Computed values

AK13 gives Cu2CdSiS4 [I-42m] an average electron effective mass of 0.34 mₑ.